CaLaAlO4 (I4mm), (100) surface, 3.7 Å film / DFT-PBEsol / conduction band minimum below the vacuum level 1.50 eV
Pt3CaBaO8 (R3m) / DFT-PBE / calculated Eg 0.55 eV
ZrSiC2(010) slab (Pmc2_1), 18.7-Å-thick slab / DFT-PBEsol (remark: doubtful: it includes the strain energy of another functional's geometry) / E_surf 2.10 J/m2
ordered Al0.25In0.75P0.5As0.25Sb0.25 (Cm) / DFT (r2SCAN) / hole effective mass mh* harmonically averaged over directions 0.157 m_e